{"compound": "BaAcSiO3N", "space_group": "Pnma", "system": "(101) surface", "method": "DFT-r2SCAN", "IP [eV]": 3.64}
{"compound": "lead orthogermanate", "space_group": "P4_2/mbc, tetragonal", "system": "(110) surface", "method": "DFT-r2SCAN", "IP [eV]": 4.46}